wurtz-stannite Cu$_{2}$CdSiS$_{4}$, temperature: 300, bands: hse06, carriers: holes, doping: 19 by strained cells' stresses (r²SCAN) -> longitudinal modulus M passed to AMSET 121 GPa
2H-SnS$_{2}$, temperature: 600, bands: hse06, carriers: holes, doping: 19 by strained cells' stresses (r²SCAN+rVV10) -> longitudinal modulus M passed to AMSET 66 GPa
Ga$_{4}$GeAs$_{2}$Se in I$\bar{4}$2m, tetragonal by strained cells' stresses (r²SCAN+rVV10) -> longitudinal modulus M passed to AMSET 124 GPa
Rb2SeS2 in Cmc21 by strained cells' stresses (r²SCAN+rVV10) -> longitudinal modulus M passed to AMSET 35 GPa
Mg2HgZn2Se5 in I-4m2 by strained cells' stresses (r²SCAN+rVV10) -> longitudinal modulus M passed to AMSET 84 GPa
ordered CdGe$_{0.5}$Si$_{0.5}$P$_{2}$ in I$\bar{4}$, tetragonal, temperature: 600, bands: hse06, carriers: holes, doping: 19 by strained cells' stresses (r²SCAN) -> longitudinal modulus M passed to AMSET 133 GPa
ordered CuGa$_{0.5}$Al$_{0.5}$Te$_{2}$ in I$\bar{4}$, tetragonal by strained cells' stresses (r²SCAN+rVV10) -> longitudinal modulus M passed to AMSET 95 GPa
antifluorite Mg$_{2}$Si by strained cells' stresses (r²SCAN) -> longitudinal modulus M passed to AMSET 128 GPa